rVV10 gives cubic MgCu₄Al [F4̄3m] a formation energy from the elements of -0.12 eV/atom.

DFT (PBEsol) predicts that Ca2FeCo3Si2P2 [C2] (remark: without LO-TO splitting) has a maximum zone-center phonon frequency (no LO-TO splitting) of 413 cm-1.

r2SCAN meta-GGA gives monoclinic RbTlCuAuI₄ [C2] (uniaxially strained by +0.5% along [100]) a wavenumber of the lowest-lying optical phonon at the Brillouin zone centre (negative if imaginary) of 19.33 cm-1.

DFT (PBEsol) gives rhombohedral YZrAs₂ [R3̄m] a wavenumber of the lowest-lying optical phonon at the Brillouin zone centre (negative if imaginary) of 138.7 cm-1.